Calculated properties

| Crystal | Symmetry | Case | Functional | Remark | Log10 of the permeability in atoms/(m s) (100 °C) | Log10 of the permeability in atoms/(m s) (400 °C) | Log10 of the permeability in atoms/(m s) (800 °C) |
|---|---|---|---|---|---|---|---|
| cubic hafnium carbide HfC | Fm-3m | F diffusing interstitially, ground state F on a C site with the C atom pushed out, 1 bar each of HF and H<sub>2</sub>, dilute limit, no compound formation | RPBE + harmonic transition-state theory on rescaled r2SCAN geometries and vibrations | not checked against measurements; reaching this path from the most stable site may cost more | -63.6 | -27.3 | -10.4 |
| hexagonal tantalum nitride TaN | P-62m | S diffusing interstitially, in its stable configuration S displaces N and occupies its site, along [001], where diffusion is fastest, H<sub>2</sub>S and H<sub>2</sub> partial pressures of 1 bar each, dilute limit assumed, compound formation neglected | PBEsol + harmonic transition-state theory on rescaled r2SCAN geometries and vibrations | not checked against measurements; the small cell strains the interstitial, raising its energy; the small cell strains the saddle, raising its energy; one saddle of the network is mostly a move of host atoms, with an assumed prefactor; a lower path may have been missed | -99.7 | -46.8 | -22.2 |
| Mo3Si | Pm-3n | C migration by the interstitial mechanism, under 1 bar each of CH4 and H2, as if the solution stayed dilute and no compound formed | PBEsol + harmonic transition-state theory on rescaled r2SCAN geometries and vibrations | not checked against measurements | -36.1 | -7.5 | 6.0 |
| Ti2AlC | P63/mmc | N migration by the interstitial mechanism, in the fastest direction, within the (001) plane, under 1 bar each of NH3 and H2, as if the solution stayed dilute and no compound formed | RPBE + harmonic transition-state theory on rescaled r2SCAN geometries and vibrations | not checked against measurements; reaching this path from the most stable site may cost more; beyond the dilute limit, so only a formal value | 11.4 | 17.0 | 19.8 |